DFT results

According to r²SCAN, Tl2CuBeF6 (P-1) has a net spin moment of 0.1 μB/atom.
According to GGA-PBE, B2 potassium iodide has a net spin moment of 0.0 μB/atom.